DFT results

rock-salt HfC (Fm$\bar{3}$m, No. 225), substitutional Ir impurity at the Hf site, site fraction 1/16 by GGA-PBEsol -> substitution energy E$_{sub}$ 4.54 eV
MoP2 (Cmc21), Ce substituting for Mo, 1 in 12 by HSE (remark: doubtful: it includes the strain energy of another functional's geometry) -> substitution energy E$_{sub}$ 1.65 eV
delta-Pd2Al3 (P-3m1), Ca substituting for Pd, 1 in 18 by HSE -> substitution energy E$_{sub}$ 4.13 eV
YCuAl intermetallic (P31m, No. 157), substitutional Pb impurity at the Al site, site fraction 1/9 by r²SCAN -> substitution energy E$_{sub}$ 0.29 eV
hexagonal Mn$_{3}$Ge (P6$_{3}$/mmc, No. 194), substitutional Be impurity at the Ge site, site fraction 1/6 by r²SCAN+rVV10 -> substitution energy E$_{sub}$ 0.81 eV
scandium aluminum titanium oxide ScAlTiO$_{5}$ (Cmc2$_{1}$, No. 36), substitutional S impurity at the O site (site 4 of 5), site fraction 1/30 by vdW-DF2 (remark: doubtful: it includes the strain energy of another functional's geometry) -> substitution energy E$_{sub}$ 3.79 eV
VInO$_{4}$-I, substitutional Au impurity at the In site (site 1 of 2), site fraction 1/4 by WC (remark: doubtful: it includes the strain energy of another functional's geometry) -> substitution energy E$_{sub}$ 5.60 eV
Ba2WO5 (Pnma), Ti substituting for W, 1 in 4 by GGA-PBEsol -> substitution energy E$_{sub}$ 2.14 eV
SrPt$_{2}$GaAl intermetallic (I$\bar{4}$m2, No. 119), substitutional Co impurity at the Pt site, site fraction 1/10 by TM (remark: doubtful: it includes the strain energy of another functional's geometry) -> substitution energy E$_{sub}$ 1.85 eV
strontium palladium bismuth oxide SrPdBi$_{2}$O$_{6}$ (R3, No. 146), substitutional Ag impurity at the Pd site, site fraction 1/4 by r²SCAN (remark: doubtful: the cells may differ in a second way, such as a distortion that only some of them made, so their differences needn't come from the stated change) -> substitution energy E$_{sub}$ 0.67 eV
In$_{5}$Ga$_{2}$Sn$_{4}$ intermetallic (C2/m, No. 12), substitutional Pb impurity at the Sn site (8-fold site), site fraction 1/12 by HSE -> substitution energy E$_{sub}$ -0.05 eV
SiGe (P4$_{1}$22, No. 91), substitutional P impurity at the Si site, site fraction 1/32 by PET-OMAD-S (machine-learned potential) -> substitution energy E$_{sub}$ 0.20 eV
Ag2CdSiS4 (Pmn21), Cl substituting for S (site 1 of 3), 1 in 16 by r²SCAN -> substitution energy E$_{sub}$ 1.29 eV
barium aluminum germanide BaAl$_{2}$Ge$_{2}$ (I4/mmm, No. 139), substitutional Ga impurity at the Ge site, site fraction 1/10 by AM05 (remark: doubtful: it includes the strain energy of another functional's geometry) -> substitution energy E$_{sub}$ 0.24 eV
BaIr2Sn2 (Cmme), Ge substituting for Sn (4-fold site), 1 in 12 by PET-OMat-S (machine-learned potential) -> substitution energy E$_{sub}$ 0.03 eV
NbO (Pm-3m), Pb substituting for Nb, 1 in 12 by HSE -> substitution energy E$_{sub}$ 4.52 eV
barium tungsten oxide Ba$_{3}$WO$_{6}$ (C2/m, No. 12), substitutional Se impurity at the O site (3-fold site), site fraction 1/24 by r²SCAN+D3(BJ)-ATM (remark: doubtful: it includes the strain energy of another functional's geometry) -> substitution energy E$_{sub}$ 2.65 eV
HgAg$_{2}$GeSSe$_{3}$ (Cm, No. 8), substitutional Bi impurity at the Ge site, site fraction 1/4 by GGA-PBEsol -> substitution energy E$_{sub}$ 0.98 eV
A15 V3Au (Pm-3n), Lu substituting for Au, 1 in 8 by LDA (remark: doubtful: it includes the strain energy of another functional's geometry) -> substitution energy E$_{sub}$ 2.08 eV
ZnLi$_{2}$GeS$_{4}$ (Pc, No. 7), substitutional In impurity at the Ge site, site fraction 1/4 by PET-OMat-S+D3(BJ) (machine-learned potential) -> substitution energy E$_{sub}$ 0.67 eV
WSi4C5 (P3m1), Ga substituting for Si (site 2 of 4), 1 in 16 by HSE (remark: doubtful: it includes the strain energy of another functional's geometry) -> substitution energy E$_{sub}$ 2.10 eV
NbPt$_{2}$ intermetallic (Immm, No. 71), substitutional Ga impurity at the Pt site, site fraction 1/18 by r²SCAN -> substitution energy E$_{sub}$ 0.42 eV
titanium tin telluride Ti$_{4}$SnTe$_{8}$ (R$\bar{3}$m, No. 166), substitutional Se impurity at the Te site (4-fold site), site fraction 1/16 by HSE (remark: doubtful: it includes the strain energy of another functional's geometry) -> substitution energy E$_{sub}$ -0.67 eV
Al$_{3}$InP$_{2}$Sb$_{2}$ (Cmm2, No. 35), substitutional Se impurity at the Sb site, site fraction 1/8 by PET-OMAD-S+D3(BJ) (machine-learned potential) -> substitution energy E$_{sub}$ -1.18 eV
Zn$_{2}$Cd$_{2}$Se$_{3}$Te (C2, No. 5), substitutional Bi impurity at the Te site, site fraction 1/4 by r²SCAN -> substitution energy E$_{sub}$ 2.26 eV
MgAgBi intermetallic (P4/nmm, No. 129), substitutional S impurity at the Bi site, site fraction 1/8 by GGA-PBEsol -> substitution energy E$_{sub}$ -0.68 eV
A15 Cr3Rh (Pm-3n), Be substituting for Cr, 1 in 24 by GGA-PBEsol (remark: doubtful: the cells may differ in a second way, such as a distortion that only some of them made, so their differences needn't come from the stated change) -> substitution energy E$_{sub}$ -0.15 eV
HfZrSn2Se8 (P3m1), P substituting for Se (site 7 of 8), 1 in 32 by PET-OMat-S (machine-learned potential) (remark: doubtful: it includes the strain energy of another functional's geometry) -> substitution energy E$_{sub}$ 2.00 eV
CaP (P-62m), Sb substituting for P (site 2 of 2), 1 in 36 by GGA-PBEsol -> substitution energy E$_{sub}$ 0.81 eV
NiBa$_{2}$Te$_{4}$O$_{10}$Cl$_{2}$ (P$\bar{1}$, No. 2), substitutional As impurity at the O site (site 5 of 5), site fraction 1/20 by r²SCAN+rVV10 -> substitution energy E$_{sub}$ 4.75 eV
Ru3CoNi2Al6 (Amm2), Au substituting for Ru (next to 8 Al, 2 Co, 1 Ni and 3 Ru), 1 in 6 by GGA-PBEsol -> substitution energy E$_{sub}$ 0.57 eV
MgMoN2 (P63/mmc), Te substituting for Mg, 1 in 8 by HSE (remark: doubtful: it includes the strain energy of another functional's geometry) -> substitution energy E$_{sub}$ 10.23 eV